According to PBEsol, TaN (tantalum nitride) (space group P-62m) (at 3 GPa) has a ρλ product along [001] of 36.47 10⁻¹⁶ Ω m².
At the r2SCAN level, CoAgAl3 (space group P3m1) (on the lattice of CoCuAl3) shows a ρλ product along [001] of 25.09 10⁻¹⁶ Ω m².
According to PBEsol, α-titanium (-3.6% biaxial strain in the (0001) plane) has a ρλ product along [001] of 9.502 10⁻¹⁶ Ω m², an E(ε) − E(0) of 28.70 meV per atom and an avg. in-plane stress (+ = tension) of -7.803 GPa.
At the PBEsol level, Pt2Al3 (space group P-3m1) shows a ρλ product along [001] of 27.33 10⁻¹⁶ Ω m².
At the LDA level, hexagonal close-packed zinc shows a ρλ product along [001] of 8.407 10⁻¹⁶ Ω m².
At the PBEsol level, Mo2NbCN2 (space group I4mm) shows a ρλ product along [001] of 41.88 10⁻¹⁶ Ω m².
According to PBEsol, LaAl2Ga2 (space group P-3m1) has a ρλ product along [001] of 14.07 10⁻¹⁶ Ω m².
According to PBEsol, TaMo3 (space group P4/mmm) (on the lattice of WMo3) has a ρλ product along [001] of 6.934 10⁻¹⁶ Ω m².
At the r2SCAN level, Zr2NbCN2 (space group P-3m1) shows a ρλ product along [001] of 12.57 10⁻¹⁶ Ω m².
At the PBEsol level, LaCo2B2 (space group I4/mmm) (+3% uniaxial strain along [001]) shows a ρλ product along [001] of 11.31 10⁻¹⁶ Ω m², an E(ε) − E(0) of 5.624 meV per atom and a uniaxial stress (+ tensile, − compressive) of 4.621 GPa.
At the r2SCAN level, ordered Ti0.5Zr0.5N (space group P-6m2) shows a ρλ product along [001] of 8.133 10⁻¹⁶ Ω m².
At the PBEsol level, In2NSb (space group R3m) shows a ρλ product along [001] of 29.84 10⁻¹⁶ Ω m².
According to PBEsol, Ga3N2As (space group P3m1) has a ρλ product along [001] of 72.25 10⁻¹⁶ Ω m².
According to r2SCAN, NbSiC (space group P4/nmm) has a ρλ product along [001] of 3.936 10⁻¹⁶ Ω m².
At the r2SCAN level, rock-salt titanium carbide (space group Fm-3m) (+2.4% biaxial strain in the (001) plane) shows a ρλ product along [001] of 24.34 10⁻¹⁶ Ω m², an E(ε) − E(0) of 19.80 meV per atom and an avg. in-plane stress (+ = tension) of 12.43 GPa.
At the r2SCAN level, TiP (titanium phosphide) (space group P6_3/mmc) shows a ρλ product along [001] of 8.526 10⁻¹⁶ Ω m².
According to PBEsol, SrSnGe (space group P-6m2) has a ρλ product along [001] of 27.06 10⁻¹⁶ Ω m².
According to optB86b-vdW, B2 CoAl (space group Pm-3m) (-1% uniaxial strain along [001]) has a ρλ product along [001] of 17.89 10⁻¹⁶ Ω m², an E(ε) − E(0) of 0.910 meV per atom and a uniaxial stress (+ tensile, − compressive) of -2.488 GPa.
At the r2SCAN level, Be (beryllium) (space group P6_3/mmc) (+1.2% uniaxial strain along [0001]) shows a ρλ product along [001] of 27.08 10⁻¹⁶ Ω m², an E(ε) − E(0) of 1.452 meV per atom and a uniaxial stress (+ tensile, − compressive) of 4.851 GPa.
According to PBEsol, LaRu2P2 (space group I4/mmm) has a ρλ product along [001] of 8.320 10⁻¹⁶ Ω m².
At the PBEsol level, YLi5 (space group P6/mmm) shows a ρλ product along [001] of 10.88 10⁻¹⁶ Ω m².
According to PBEsol, Cu3Au-type PdCu3 (-0.8% biaxial strain in the (001) plane) has a ρλ product along [001] of 7.913 10⁻¹⁶ Ω m², an E(ε) − E(0) of 0.849 meV per atom and an avg. in-plane stress (+ = tension) of -1.428 GPa.
According to r2SCAN, Na2Au (space group I4/mcm) has a ρλ product along [001] of 9.004 10⁻¹⁶ Ω m².
At the r2SCAN level, LaRhGe3 (space group I4mm) shows a ρλ product along [001] of 18.08 10⁻¹⁶ Ω m².
According to PBEsol, Au2CuIn (space group P3m1) (on the lattice of Au2AgIn) has a ρλ product along [001] of 12.59 10⁻¹⁶ Ω m².
At the PBEsol level, ZrNbC2 (space group P4/mmm) (1 + 1 superlattice) shows a ρλ product along [001] of 9.365 10⁻¹⁶ Ω m².
According to PBEsol, Hf2WCN2 (space group P3m1) (on the lattice of Nb2WCN2) has a ρλ product along [001] of 35.42 10⁻¹⁶ Ω m².
According to PBEsol, LaRh2B2C (space group I4/mmm) (on the lattice of LaNi2B2C) has a ρλ product along [001] of 13.80 10⁻¹⁶ Ω m².
According to PBEsol, B1 hafnium carbide (+3% uniaxial strain along [001], other dimensions held) has a ρλ product along [001] of 25.26 10⁻¹⁶ Ω m², an E(ε) − E(0) of 16.47 meV per atom and a uniaxial stress (+ tensile, − compressive) of 13.67 GPa.
At the PBEsol level, LaNi2Si2 (space group I4/mmm) shows a ρλ product along [001] of 9.689 10⁻¹⁶ Ω m².
According to PBEsol, anti-CdI2-type silver subfluoride has a ρλ product along [001] of 69.92 10⁻¹⁶ Ω m².
According to PBEsol, C15 SrIr2 (-3% biaxial strain in the (001) plane) has a ρλ product along [001] of 22.05 10⁻¹⁶ Ω m², an E(ε) − E(0) of 22.19 meV per atom and an avg. in-plane stress (+ = tension) of -6.776 GPa.